Calculated properties

Ta5Bi (Cmmm) by BEEF-vdW → DOS within ~0.2 eV of EF 0.729 states/eV per atom